Relaxed structures from a DFT study of Ga on As's site near the interface of Al2O3 on In0.5Ga0.5As(110)

They can include metastable forms and reference structures, such as a clean host or a free molecule. Learned potentials proposed many of the starting structures, and made any amorphous part.

A periodic cell (Al60As53Ga31H4In24O90, charge +4), relaxed in r2SCAN:
262
Lattice="11.849 0 0 0 12.4576 0 0.4713 -0.3127 30.4117" pbc="T T T"
As 1.671 8.204 0.222
As 7.362 8.275 0.172
As 1.638 4.118 0.276
As 1.659 12.413 0.334
As 7.828 4.161 0.424
Ga 3.111 6.138 0.502
Ga 9.087 1.923 0.615
Ga 8.906 6.469 0.634
Ga 8.932 10.062 0.699
Ga 2.764 10.281 0.808
As 7.737 12.307 0.81
Ga 2.766 2.066 0.898
H 8.544 12.322 2.094
In 0.187 4.115 2.45
In 0.268 8.22 2.423
In 6.07 8.195 2.445
In 6.14 4.148 2.472
In 0.179 12.344 2.491
As 4.449 6.147 2.597
As 10.432 6.206 2.569
As 4.422 10.24 2.633
As 10.444 10.248 2.632
As 10.476 2.008 2.652
As 4.468 2.112 2.667
In 5.849 12.386 2.677
Ga 8.985 1.977 4.638
As 7.657 4.07 4.631
Ga 9.023 6.147 4.605
As 1.736 8.2 4.613
As 7.654 8.229 4.573
Ga 9.008 10.286 4.636
As 1.727 12.367 4.641
Ga 3.079 1.992 4.727
As 1.732 4.095 4.708
Ga 3.151 6.161 4.667
Ga 3.067 10.277 4.691
As 7.587 12.372 4.691
In 11.784 4.053 6.602
In 6.056 4.063 6.713
As 4.52 6.18 6.701
As 10.329 6.189 6.747
In 0.116 8.233 6.65
In 6.099 8.245 6.657
As 4.447 10.289 6.749
As 10.345 10.293 6.713
In 0.121 12.341 6.691
As 10.322 1.925 6.775
As 4.402 2.013 6.825
In 6.024 12.362 6.784
Ga 3.073 6.175 8.671
As 1.687 8.207 8.742
As 7.622 4.015 8.816
Ga 1.882 4.065 8.821
Ga 8.965 6.095 8.809
As 7.625 8.187 8.785
Ga 3.075 10.222 8.793
Ga 8.993 10.247 8.772
As 1.659 12.252 8.815
Ga 3.025 1.787 8.883
Ga 8.96 1.936 8.855
As 7.612 12.325 8.859
In 11.85 3.888 10.85
As 4.412 6.076 10.778
In 11.956 8.142 10.826
As 10.326 10.21 10.843
As 4.398 1.93 10.916
In 6.009 3.999 10.879
As 10.354 6.062 10.851
In 6.025 8.141 10.851
As 4.425 10.216 10.855
In 5.992 12.294 10.909
In 11.941 12.268 10.915
As 10.277 1.846 10.962
Ga 3.097 6.036 12.848
Ga 8.866 10.198 12.835
As 1.71 3.964 12.877
Ga 8.947 5.982 12.935
As 1.716 8.113 12.878
As 7.591 8.079 12.938
Ga 3.105 10.172 12.936
As 1.746 12.249 12.95
Ga 3.079 1.888 13.02
As 7.546 3.95 13.006
As 7.515 12.278 13.035
Ga 8.903 1.871 13.059
In 11.808 8.091 14.816
As 10.256 10.181 14.806
In 11.907 12.185 14.938
As 10.437 1.851 15.037
In 12.002 3.963 15.047
As 4.371 6.021 14.955
As 10.318 5.968 14.966
As 4.442 10.125 15.019
As 4.421 1.903 15.143
In 6.027 8.041 15.061
In 6.02 3.95 15.169
In 6.007 12.247 15.257
Ga 2.59 6.315 16.652
Ga 2.727 9.922 16.788
Ga 8.963 10.03 16.905
Ga 2.816 1.97 17.034
As 1.693 12.218 16.964
As 7.943 3.687 17.053
Ga 9.028 5.901 17.09
As 1.072 8.157 17.076
As 7.938 12.263 17.063
As 7.576 7.933 17.198
As 1.512 4.161 17.281
Ga 9.733 1.777 17.454
O 3.573 6.686 18.239
H 3.5 9.528 18.181
H 7.165 3.787 18.343
O 10.368 10.03 18.261
O 10.909 2.9 18.496
O 3.413 1.502 18.887
O 9.974 5.573 18.863
O 10.461 0.573 18.961
O 5.003 4.151 19.11
Al 11.384 4.531 19.186
Al 11.007 11.41 19.173
Al 2.136 0.177 19.324
Al 3.847 5.408 19.402
Al 3.875 8.029 19.38
O 5.276 9.145 19.546
Al 7.072 8.525 19.641
O 8.087 9.964 19.643
Al 9.782 9.168 19.729
O 0.802 11.247 19.753
O 8.794 7.737 19.852
Al 11.199 1.895 20.008
Al 4.034 2.774 19.969
O 6.305 11.701 19.968
O 2.801 4.19 20.197
O 3.247 11.307 20.178
O 1.127 1.413 20.269
Al 8.998 6.103 20.264
O 2.285 8.411 20.273
Al 4.932 10.702 20.34
O 5.95 2.376 20.405
Al 6.253 4.097 20.387
O 0.68 5.725 20.37
O 4.564 6.686 20.416
O 7.354 5.466 20.498
Al 1.916 10.146 20.524
O 11.309 8.611 20.647
O 10.103 10.826 20.734
Al 6.336 0.758 20.779
O 10.927 3.653 20.774
Al 8.148 11.264 20.772
Al 0.799 7.442 20.862
O 8.077 0.599 21.083
O 6.752 8.025 21.396
Al 1.689 4.678 21.489
O 3.565 2.214 21.646
Al 5.912 6.434 21.565
O 10.677 1.217 21.667
Al 1.88 1.846 21.802
O 5.417 4.617 21.865
O 9.828 6.001 21.868
Al 11.213 10.019 21.969
O 5.241 0.453 22.062
O 1.222 10.021 22.142
O 5.022 10.255 22.087
Al 9.023 1.471 22.24
Al 10.191 4.272 22.266
O 7.782 10.561 22.387
O 1.156 3.266 22.508
O 8.74 3.201 22.616
Al 6.488 9.317 22.561
O 2.644 5.513 22.7
O 0.581 7.119 22.673
O 1.432 0.559 22.955
Al 4.825 2.023 22.991
Al 10.643 7.215 23
Al 11.484 0.475 23.058
O 5.189 6.688 23.141
O 10.44 8.944 23.161
Al 4.765 11.655 23.243
Al 4.348 5.105 23.336
O 11.054 11.297 23.293
O 8.952 0.494 23.712
O 11.144 4.459 23.717
Al 1.975 9.719 23.717
O 2.895 8.237 23.829
O 6.452 2.01 23.88
Al 1.974 6.679 23.905
O 4.283 3.476 24.021
Al 7.965 11.449 23.967
O 4.092 0.79 24.148
Al 7.584 3.353 24.125
O 3.23 10.936 24.13
O 6.151 8.805 24.187
O 6.261 11.737 24.191
O 11.188 1.628 24.35
Al 0.472 3.065 24.29
Al 4.537 7.722 24.398
Al 2.354 0.639 24.486
O 10.136 6.782 24.623
Al 10.725 10.092 24.599
O 6.888 4.8 24.66
O 3.626 6.083 24.906
O 0.702 9.736 24.91
O 2.068 2.312 24.962
O 8.874 10.322 24.959
Al 9.52 1.341 25.229
Al 6.001 0.709 25.285
Al 11.239 5.405 25.261
O 8.822 2.976 25.353
O 0.921 6.454 25.386
Al 3.713 2.865 25.569
O 12.079 3.9 25.852
Al 6.565 8.571 25.904
O 2.07 -0.138 26.03
O 7.725 0.511 25.959
Al 3.338 11.079 25.962
O 7.532 7.07 26.069
O 4.828 8.246 26.123
Al 9.281 7.095 26.158
O 5.013 1.86 26.344
Al 6.85 5.375 26.293
O 4.937 11.54 26.321
O 10.784 10.377 26.383
Al 3.8 5.679 26.643
O 3.008 4.055 26.734
O 10.219 5.719 26.768
O 2.528 9.774 26.826
Al 0.666 10 26.768
Al 8.988 10.158 26.791
O 10.107 1.475 26.879
O 7.141 9.881 26.936
O 5.385 5.507 27.112
Al 1.198 6.868 27.137
Al 8.99 3.109 27.156
Al 1.333 3.726 27.212
O 9.456 8.428 27.297
O 2.912 7.025 27.441
O 7.739 4.368 27.486
Al 3.748 8.627 27.51
O 12.169 8.328 27.6
Al 7.915 0.392 27.726
Al 5.757 10.791 27.706
Al 1.767 0.394 27.776
O 0.959 2.05 27.825
O 0.77 5.312 27.958
O 0.514 11.534 27.968
O 9.082 11.526 27.99
Al 4.952 1.267 28.095
Al 11.097 1.92 28.244
O 6.281 -0.064 28.314
O 3.378 0.618 28.289
O 8.043 2.044 28.268
O 10.404 3.564 28.329
Al 10.879 5.259 28.347
O 4.732 9.64 28.503
Al 10.676 8.301 28.618
Al 6.942 3.371 28.833
Al 10.734 11.536 28.775
O 5.423 2.627 29.045
O 10.528 6.648 29.37
O 10.706 0.771 29.517
O 10.592 9.862 29.5
H 4.64 5.822 29.764

A periodic cell (Al60As53Ga31H4In24O90, charge +2), relaxed in r2SCAN:
262
Lattice="11.849 0 0 0 12.4576 0 0.4713 -0.3127 30.4117" pbc="T T T"
As 1.644 8.224 0.179
As 7.365 8.257 0.186
As 1.648 4.14 0.256
As 1.662 12.437 0.302
As 7.819 4.142 0.426
Ga 3.105 6.189 0.509
Ga 9.078 1.903 0.625
Ga 8.905 6.446 0.649
Ga 8.94 10.034 0.715
Ga 2.76 10.29 0.784
As 7.734 12.286 0.8
Ga 2.779 2.092 0.881
H 8.546 12.297 2.08
In 0.21 4.123 2.443
In 0.29 8.225 2.419
In 6.139 4.168 2.49
In 6.077 8.204 2.468
In 0.196 12.356 2.475
As 10.491 2.017 2.633
As 4.475 2.125 2.648
As 4.45 6.162 2.603
As 10.45 6.209 2.567
As 4.427 10.253 2.594
As 10.465 10.251 2.625
In 5.853 12.399 2.682
Ga 8.997 2.003 4.62
As 7.677 4.101 4.63
Ga 9.058 6.17 4.621
As 1.754 8.225 4.606
As 7.679 8.245 4.58
Ga 9.031 10.31 4.638
As 1.746 12.397 4.615
Ga 3.094 2.031 4.714
As 1.739 4.125 4.707
Ga 3.166 6.186 4.689
Ga 3.089 10.306 4.665
As 7.609 12.391 4.667
As 10.339 1.957 6.733
In 6.075 4.116 6.718
In 11.84 4.056 6.669
As 4.519 6.218 6.731
In 0.156 8.265 6.666
In 6.112 8.275 6.665
As 4.478 10.334 6.702
As 10.381 10.326 6.701
In 0.15 12.38 6.677
In 6.064 -0.054 6.773
As 4.446 2.047 6.788
As 10.38 6.21 6.756
As 7.646 -0.062 8.839
Ga 3.043 1.873 8.835
Ga 8.995 2.005 8.82
Ga 1.919 4.127 8.79
As 7.657 4.09 8.809
Ga 3.095 6.232 8.752
Ga 8.999 6.175 8.811
As 1.731 8.281 8.754
As 7.664 8.267 8.773
Ga 3.121 10.292 8.752
Ga 9.039 10.322 8.771
As 1.704 12.318 8.782
As 4.491 6.201 10.804
In 12.01 8.265 10.849
As 4.484 10.328 10.79
As 10.366 10.32 10.838
In 6.05 -0.053 10.911
In 11.991 -0.083 10.886
As 4.431 2.036 10.889
As 10.333 1.962 10.902
In 11.863 4.033 10.865
In 6.056 4.104 10.888
As 10.386 6.197 10.86
In 6.089 8.255 10.863
As 1.77 4.088 12.843
Ga 3.133 6.178 12.845
Ga 8.933 10.334 12.849
As 1.769 -0.095 12.931
As 1.763 8.251 12.905
Ga 3.164 10.308 12.859
As 7.588 -0.027 13.017
Ga 3.125 1.989 13.011
Ga 8.971 2.014 13.02
As 7.609 4.099 13.005
Ga 9.012 6.144 12.976
As 7.639 8.22 12.952
In 11.871 -0.134 14.881
In 11.945 8.317 14.935
As 10.268 10.289 14.857
As 4.584 10.372 14.854
As 10.459 2.021 14.993
In 12.032 4.083 15.007
As 4.383 6.15 14.961
As 10.437 6.164 14.996
In 6.016 8.195 15.044
As 4.457 2.009 15.141
In 6.028 4.083 15.147
In 6.211 -0.015 15.307
Ga 2.622 6.456 16.681
Ga 3.03 10.311 16.727
As 1.636 -0.083 16.91
Ga 8.909 10.248 16.92
Ga 2.807 2.047 17.017
As 7.939 3.812 16.992
Ga 9.021 6.008 17.028
As 1.389 8.493 17.13
As 7.573 8.052 17.166
As 1.506 4.269 17.275
As 7.809 -0.032 17.405
Ga 9.649 1.728 17.372
H 4.006 10.431 17.96
H 7.145 3.995 18.268
O 3.58 6.639 18.323
O 10.32 9.999 18.273
O 10.853 2.84 18.459
O 3.395 1.458 18.884
O 9.969 5.552 18.851
O 10.47 0.511 18.991
O 4.983 4.066 19.136
Al 11.348 4.464 19.119
Al 10.966 11.355 19.197
Al 2.101 0.142 19.286
Al 3.799 5.289 19.406
Al 3.853 7.85 19.577
Al 7.028 8.446 19.618
O 5.155 9.029 19.569
Al 9.731 9.106 19.713
O 8.039 9.878 19.672
O 0.778 11.191 19.714
O 8.75 7.664 19.858
Al 11.174 1.838 19.974
Al 4.019 2.685 19.987
O 6.256 11.569 20.057
O 2.764 4.089 20.215
O 3.187 11.275 20.231
O 1.105 1.363 20.268
Al 8.986 6.033 20.251
O 2.277 8.364 20.332
Al 4.847 10.614 20.33
O 5.928 2.294 20.411
Al 6.24 4.01 20.403
O 0.685 5.688 20.388
O 7.339 5.385 20.529
O 4.516 6.506 20.524
Al 1.866 10.108 20.527
O 11.272 8.546 20.649
O 10.923 3.608 20.747
O 10.061 10.757 20.749
Al 6.301 0.671 20.769
Al 8.083 11.193 20.768
Al 0.767 7.389 20.885
O 8.037 0.522 21.1
O 6.69 7.947 21.387
Al 1.653 4.612 21.49
Al 5.93 6.321 21.61
O 10.657 1.178 21.673
O 3.542 2.149 21.67
Al 1.854 1.782 21.8
O 5.437 4.5 21.918
O 9.809 5.936 21.868
Al 11.162 9.954 21.97
O 5.222 0.404 22.081
O 1.171 9.968 22.145
O 4.963 10.18 22.099
Al 8.999 1.402 22.231
Al 10.184 4.203 22.248
O 7.746 10.48 22.395
O 1.129 3.199 22.518
Al 6.442 9.25 22.55
O 8.726 3.137 22.607
O 2.614 5.442 22.709
O 0.552 7.07 22.694
O 1.406 0.497 22.96
Al 4.809 1.969 23.001
Al 10.611 7.151 23.002
Al 11.457 0.416 23.054
O 5.185 6.596 23.175
O 10.404 8.88 23.17
Al 4.74 11.596 23.241
Al 4.314 5.028 23.343
O 11.018 11.239 23.297
O 8.922 0.432 23.712
O 11.117 4.392 23.717
Al 1.946 9.662 23.71
O 2.873 8.179 23.822
O 6.435 1.957 23.893
Al 1.948 6.617 23.91
O 4.259 3.413 24.047
Al 7.939 11.379 23.955
Al 7.576 3.295 24.115
O 3.192 10.889 24.133
O 4.074 0.735 24.168
O 6.119 8.739 24.183
O 6.238 11.677 24.195
Al 0.449 2.996 24.293
O 11.165 1.559 24.358
Al 4.511 7.654 24.404
Al 2.33 0.568 24.491
O 10.107 6.716 24.625
Al 10.698 10.033 24.599
O 6.905 4.75 24.657
O 3.584 6.026 24.911
O 0.678 9.676 24.909
O 2.042 2.241 24.97
O 8.846 10.263 24.961
Al 9.494 1.274 25.229
Al 5.987 0.658 25.28
Al 11.213 5.34 25.26
O 8.807 2.914 25.35
O 0.892 6.393 25.388
Al 3.686 2.787 25.583
O 12.058 3.838 25.853
Al 6.539 8.514 25.901
O 2.041 -0.201 26.041
O 7.707 0.459 25.964
Al 3.311 11.022 25.969
O 7.508 7.016 26.074
O 4.804 8.182 26.128
Al 9.258 7.036 26.161
Al 6.835 5.315 26.288
O 4.914 11.47 26.319
O 5.01 1.806 26.35
O 10.759 10.321 26.378
Al 3.771 5.612 26.643
O 2.983 3.988 26.741
O 10.191 5.657 26.769
O 2.505 9.71 26.826
Al 0.642 9.945 26.766
Al 8.966 10.1 26.79
O 10.082 1.413 26.88
O 7.118 9.821 26.934
O 5.361 5.438 27.091
Al 1.172 6.811 27.138
Al 8.97 3.05 27.153
Al 1.308 3.666 27.221
O 9.436 8.372 27.296
O 2.887 6.961 27.439
O 7.72 4.311 27.485
Al 3.722 8.566 27.519
O 12.141 8.271 27.587
Al 7.902 0.337 27.73
Al 5.737 10.734 27.704
Al 1.748 0.329 27.805
O 0.939 1.989 27.83
O 0.742 5.256 27.953
O 0.49 11.467 27.965
O 9.063 11.468 27.988
Al 4.949 1.216 28.096
Al 11.077 1.86 28.24
O 6.266 -0.122 28.312
O 3.375 0.569 28.257
O 8.025 1.99 28.273
O 10.387 3.504 28.321
Al 10.854 5.203 28.35
O 4.713 9.584 28.501
Al 10.658 8.25 28.62
Al 6.934 3.323 28.847
Al 10.714 11.482 28.779
O 5.414 2.573 29.053
O 10.512 6.598 29.363
O 10.692 0.715 29.511
O 10.58 9.811 29.494
H 4.652 5.853 29.782

A periodic cell (Al60As53Ga31H4In24O90, net moment 2 μB), relaxed in r2SCAN:
262
Lattice="11.849 0 0 0 12.4576 0 0.4713 -0.3127 30.4117" pbc="T T T"
As 1.652 4.137 0.152
As 1.625 8.242 0.171
As 7.36 8.269 0.175
As 1.642 -0.004 0.297
As 7.814 4.152 0.432
Ga 3.094 6.203 0.48
Ga 9.067 1.91 0.65
Ga 8.895 6.461 0.664
Ga 8.935 10.037 0.727
Ga 2.737 10.306 0.797
As 7.723 12.289 0.795
Ga 2.772 2.11 0.861
H 8.528 12.301 2.078
In 0.227 4.137 2.37
In 0.281 8.23 2.43
In 6.118 4.178 2.501
In 6.057 8.218 2.462
In 0.178 12.371 2.485
As 10.488 2.039 2.628
As 4.458 2.13 2.625
As 4.43 6.173 2.575
As 10.443 6.208 2.556
As 4.401 10.264 2.595
As 10.456 10.256 2.629
In 5.838 12.405 2.691
Ga 8.992 2.018 4.638
As 1.701 4.13 4.605
As 7.662 4.112 4.625
Ga 9.042 6.186 4.629
As 1.742 8.225 4.613
As 7.652 8.252 4.568
Ga 9.008 10.32 4.645
As 1.732 12.408 4.618
Ga 3.072 2.061 4.703
Ga 3.143 6.17 4.67
Ga 3.069 10.314 4.684
As 7.601 12.4 4.659
In 0.123 -0.052 6.69
As 10.345 2.001 6.714
In 6.048 4.112 6.718
In 11.932 4.077 6.695
As 4.48 6.204 6.728
As 10.368 6.184 6.728
In 0.124 8.254 6.677
In 6.08 8.258 6.668
As 4.47 10.332 6.71
As 10.369 10.332 6.699
In 6.046 -0.037 6.769
As 4.432 2.038 6.77
As 7.641 -0.051 8.836
Ga 2.999 1.976 8.831
Ga 9.002 2.019 8.81
Ga 1.794 4.132 8.775
As 7.644 4.094 8.806
Ga 3.031 6.202 8.754
Ga 9.004 6.175 8.804
As 1.718 8.29 8.754
As 7.655 8.258 8.769
Ga 3.085 10.319 8.757
Ga 9.015 10.331 8.771
As 1.704 12.358 8.778
As 4.465 6.194 10.794
In 11.981 8.256 10.842
As 4.479 10.326 10.788
As 10.355 10.324 10.839
In 11.969 -0.06 10.867
In 6.038 -0.038 10.915
As 4.426 2.022 10.892
As 10.338 2.001 10.902
In 6.029 4.1 10.883
In 11.945 4.054 10.854
As 10.376 6.171 10.875
In 6.067 8.243 10.857
Ga 3.123 6.172 12.845
Ga 8.919 10.347 12.85
As 1.76 -0.087 12.923
As 1.764 4.09 12.917
As 1.756 8.251 12.899
Ga 3.154 10.317 12.852
As 7.58 -0.025 13.025
Ga 3.119 2.002 13.006
Ga 8.965 2.021 12.984
As 7.597 4.105 13.001
Ga 8.997 6.16 12.957
As 7.624 8.229 12.957
In 11.858 -0.115 14.863
In 11.945 8.32 14.932
As 10.269 10.291 14.857
As 4.566 10.382 14.87
As 10.453 2.043 14.976
In 12.044 4.095 15.026
As 4.374 6.157 14.97
As 10.432 6.165 14.992
In 6 8.208 15.037
In 6.005 4.083 15.124
As 4.45 1.997 15.153
In 6.221 -0.015 15.317
Ga 2.615 6.457 16.683
Ga 3.015 10.31 16.737
As 1.608 -0.088 16.925
Ga 8.919 10.266 16.918
Ga 2.801 2.031 17.016
As 7.92 3.834 16.985
Ga 9.018 6.024 17.007
As 1.375 8.483 17.145
As 7.571 8.062 17.166
Ga 9.593 1.773 17.305
As 1.503 4.261 17.315
As 7.811 -0.02 17.44
H 3.978 10.429 17.987
H 7.159 3.979 18.288
O 3.588 6.634 18.324
O 10.328 9.981 18.28
O 10.815 2.813 18.453
O 3.402 1.44 18.9
O 9.975 5.537 18.856
O 10.466 0.479 19.033
O 4.979 4.054 19.137
Al 11.341 4.429 19.089
Al 10.981 11.337 19.198
Al 2.103 0.134 19.288
Al 3.786 5.273 19.396
Al 3.86 7.837 19.578
Al 7.038 8.43 19.613
O 5.161 9.016 19.577
Al 9.738 9.093 19.717
O 8.045 9.861 19.679
O 0.787 11.172 19.731
O 8.761 7.651 19.877
Al 11.168 1.813 19.962
Al 4.022 2.672 19.993
O 6.263 11.553 20.068
O 2.773 4.072 20.234
O 1.106 1.353 20.274
Al 8.999 6.016 20.252
Al 4.851 10.601 20.329
O 3.196 11.271 20.252
O 5.935 2.286 20.415
Al 6.242 4.003 20.392
O 0.709 5.692 20.413
O 2.295 8.357 20.35
O 7.345 5.376 20.536
O 4.516 6.486 20.524
Al 1.881 10.099 20.537
O 10.943 3.597 20.74
O 11.284 8.533 20.661
Al 6.311 0.662 20.761
O 10.066 10.735 20.758
Al 8.096 11.185 20.761
Al 0.784 7.385 20.896
O 8.043 0.512 21.108
O 6.692 7.934 21.388
Al 1.657 4.603 21.497
Al 5.933 6.308 21.607
O 10.667 1.18 21.689
O 3.547 2.135 21.681
Al 1.857 1.773 21.803
O 5.444 4.486 21.919
O 9.823 5.92 21.874
Al 11.172 9.942 21.97
O 5.239 0.399 22.082
O 4.97 10.171 22.104
Al 9.008 1.393 22.233
Al 10.209 4.188 22.245
O 1.181 9.956 22.154
O 7.754 10.469 22.392
O 1.137 3.189 22.53
Al 6.45 9.241 22.545
O 8.741 3.129 22.608
O 2.619 5.429 22.721
O 0.564 7.071 22.71
O 1.415 0.486 22.966
Al 4.82 1.961 23.002
Al 10.623 7.141 23.004
Al 11.467 0.409 23.061
O 5.192 6.583 23.176
O 10.412 8.87 23.174
Al 4.753 11.591 23.24
Al 4.319 5.016 23.341
O 11.028 11.23 23.297
O 8.932 0.423 23.715
O 11.127 4.376 23.728
Al 1.958 9.654 23.716
O 2.886 8.172 23.826
O 6.448 1.953 23.895
Al 1.957 6.61 23.918
Al 7.951 11.369 23.947
Al 7.593 3.289 24.111
O 4.271 3.406 24.054
O 3.202 10.883 24.139
O 4.087 0.723 24.166
O 6.13 8.728 24.181
O 6.252 11.671 24.193
Al 0.464 2.984 24.31
O 11.178 1.546 24.373
Al 4.522 7.642 24.407
Al 2.343 0.554 24.495
O 10.121 6.706 24.628
Al 10.708 10.024 24.596
O 6.928 4.748 24.651
O 3.591 6.018 24.915
O 0.688 9.666 24.911
O 2.059 2.228 24.969
O 8.854 10.254 24.956
Al 9.501 1.264 25.234
Al 5.999 0.651 25.28
O 8.819 2.907 25.35
Al 11.228 5.328 25.27
O 0.901 6.39 25.394
Al 3.692 2.781 25.59
O 12.085 3.832 25.869
Al 6.549 8.508 25.9
O 2.048 -0.211 26.048
O 7.718 0.456 25.966
Al 3.323 11.019 25.979
O 7.52 7.011 26.072
O 4.815 8.174 26.129
Al 9.271 7.029 26.162
O 5.022 1.801 26.345
Al 6.85 5.308 26.282
O 4.93 11.464 26.312
O 10.767 10.318 26.368
Al 3.776 5.604 26.647
O 2.989 3.981 26.748
O 10.193 5.643 26.768
O 2.516 9.703 26.827
Al 0.648 9.943 26.768
Al 8.978 10.096 26.787
O 10.086 1.407 26.884
O 7.131 9.817 26.928
O 5.371 5.429 27.073
Al 1.178 6.815 27.143
Al 8.983 3.046 27.154
Al 1.318 3.664 27.265
O 9.447 8.368 27.29
O 2.896 6.957 27.436
O 7.733 4.309 27.48
Al 3.733 8.56 27.524
O 12.144 8.273 27.581
Al 7.92 0.337 27.733
Al 5.754 10.732 27.7
Al 1.758 0.312 27.833
O 0.943 1.968 27.826
O 0.739 5.269 27.954
O 0.494 11.45 27.963
O 9.074 11.462 27.983
Al 4.965 1.215 28.093
O 3.397 0.555 28.24
Al 11.085 1.848 28.247
O 6.281 -0.124 28.306
O 8.035 1.99 28.272
O 10.402 3.499 28.317
Al 10.853 5.203 28.358
O 4.732 9.58 28.489
Al 10.663 8.249 28.626
Al 10.722 11.476 28.792
Al 6.95 3.325 28.855
O 5.426 2.578 29.035
O 10.511 6.601 29.357
O 10.698 0.703 29.508
O 10.584 9.808 29.494
H 4.636 5.893 29.744
